[r2SCAN meta-GGA] HfSiO4 (space group I41/amd), Si on Hf's site next to interstitial H (remark: some electrons of Si_Hf–H_i(-3) may be the host's own): transition level (−/3−) above Ev = 5.89 eV